Calculated properties

formula  symmetry  system  functional  result  experimental value
TiRh2In  Fm-3m  -  WC  density of states N(E) averaged over approximately EF ± 0.2 eV 0.930 states/eV per atom; mean Fermi speed 2.474 10⁵ m/s  -
fluorite-type platinum dialuminide  Fm3̄m  +2.4% biaxial (110) strain at constant perpendicular cell length  WC  density of states N(E) averaged over approximately EF ± 0.2 eV 0.404 states/eV per atom; mean Fermi speed 9.727 10⁵ m/s  -
TaP (tantalum monophosphide)  P6̄m2  at the lattice parameters of MoP  DFT-PBEsol  density of states N(E) averaged over approximately EF ± 0.2 eV 0.152 states/eV per atom; mean Fermi speed 4.626 10⁵ m/s  -
AlB2-type ZrB2  P6/mmm  -0.5% biaxial strain in the (10-10) plane  optB86b-vdW  density of states N(E) averaged over approximately EF ± 0.2 eV 0.103 states/eV per atom; E_strain 1.015 meV atom⁻¹; average in-plane stress (σxx + σyy)/2 (tensile > 0) -3.035 GPa  -
Na (elemental sodium)  Im3̄m  -  vdW-DF2  density of states N(E) averaged over approximately EF ± 0.2 eV 0.423 states/eV per atom; mean Fermi speed 11.52 10⁵ m/s; isotropically averaged Drude plasma energy 6.287 eV; direction-averaged resistivity scaling figure of merit (ρ0λ) 13.74 10⁻¹⁶ Ω m²  plasma energy 5.71 eV (bcc, optical)
β-cobalt monoaluminide  -  -  DFT (r2SCAN)  density of states N(E) averaged over approximately EF ± 0.2 eV 0.358 states/eV per atom; mean Fermi speed 3.263 10⁵ m/s; isotropically averaged Drude plasma energy 3.819 eV; direction-averaged resistivity scaling figure of merit (ρ0λ) 19.46 10⁻¹⁶ Ω m²  -
TiC₂ (titanium dicarbide)  P6/mmm  -  DFT (r2SCAN)  density of states N(E) averaged over approximately EF ± 0.2 eV 0.262 states/eV per atom; mean Fermi speed 5.778 10⁵ m/s  -
L12 YPt₃  Pm3̄m  +2% biaxial (001) strain at constant perpendicular cell length  DFT-PBE  density of states N(E) averaged over approximately EF ± 0.2 eV 0.761 states/eV per atom; mean Fermi speed 3.758 10⁵ m/s; E_strain 15.32 meV atom⁻¹; average in-plane stress (σxx + σyy)/2 (tensile > 0) 6.634 GPa  -
LaRh₂B₂C  I4/mmm  at the lattice parameters of LaNi₂B₂C  BLYP  density of states N(E) averaged over approximately EF ± 0.2 eV 0.341 states/eV per atom  -
TiPt₂  Cmmm  at the lattice parameters of TiAl₂  SCAN  density of states N(E) averaged over approximately EF ± 0.2 eV 0.571 states/eV per atom; spin polarization near EF 40.22 %; maximum local spin moment 0.486 μB  -
shandite-type Ni₃Pb₂Se₂  R3̄m  -  LDA (VWN)  density of states N(E) averaged over approximately EF ± 0.2 eV 0.613 states/eV per atom  -
CuRu₃  P4/mmm  -  DFT-PBE  density of states N(E) averaged over approximately EF ± 0.2 eV 1.298 states/eV per atom; mean Fermi speed 3.784 10⁵ m/s; VRH shear modulus G 121.6 GPa; E_VRH 313.3 GPa; elastic constant C11 431.5 GPa; elastic constant C12 138.1 GPa  -
Ga3N2P  P3m1  -  DFT-PBE  density of states N(E) averaged over approximately EF ± 0.2 eV 0.072 states/eV per atom  -
TaRuAgAl  I4̄m2  -  DFT-PBE  density of states N(E) averaged over approximately EF ± 0.2 eV 0.975 states/eV per atom; mean Fermi speed 3.161 10⁵ m/s  -
CsCl-type LiAg  -  -  DFT (r2SCAN)  density of states N(E) averaged over approximately EF ± 0.2 eV 0.272 states/eV per atom; isotropically averaged Drude plasma energy 7.719 eV; direction-averaged resistivity scaling figure of merit (ρ0λ) 9.785 10⁻¹⁶ Ω m²  -
AgCuTi  P3m1  -  optB88-vdW  density of states N(E) averaged over approximately EF ± 0.2 eV 0.878 states/eV per atom; mean Fermi speed 3.134 10⁵ m/s  -
NiCuSn  I4mm  -  DFT-PBE  density of states N(E) averaged over approximately EF ± 0.2 eV 0.383 states/eV per atom; mean Fermi speed 7.255 10⁵ m/s  -
YGa₂  P6/mmm  at the lattice parameters of YSi₂  DFT-PBEsol  density of states N(E) averaged over approximately EF ± 0.2 eV 0.418 states/eV per atom; mean Fermi speed 6.192 10⁵ m/s  -
IrSn₂  Fm3̄m  -  WC  density of states N(E) averaged over approximately EF ± 0.2 eV 0.439 states/eV per atom  -
YMgGe  P6₃/mmc  -  r²SCAN+D3(BJ)-ATM+SOC  density of states N(E) averaged over approximately EF ± 0.2 eV 0.454 states/eV per atom  -
MoP  P-6m2  at 6 GPa  vdW-DF-C09  density of states N(E) averaged over approximately EF ± 0.2 eV 0.367 states/eV per atom; mean Fermi speed 6.525 10⁵ m/s  -
L21 HfNi₂Al  -  -  DFT (LDA)  density of states N(E) averaged over approximately EF ± 0.2 eV 0.698 states/eV per atom; mean Fermi speed 4.001 10⁵ m/s  -
TaWC  P3m1  -  DFT (r2SCAN)  density of states N(E) averaged over approximately EF ± 0.2 eV 0.319 states/eV per atom; mean Fermi speed 6.962 10⁵ m/s; VRH shear modulus G 173.3 GPa; E_VRH 436.0 GPa; elastic constant C11 539.2 GPa; elastic constant C12 147.6 GPa  -
B2 RuGa  -  -  vdW-DF-cx  density of states N(E) averaged over approximately EF ± 0.2 eV 0.874 states/eV per atom; mean Fermi speed 4.897 10⁵ m/s; isotropically averaged Drude plasma energy 7.527 eV; direction-averaged resistivity scaling figure of merit (ρ0λ) 5.696 10⁻¹⁶ Ω m²  -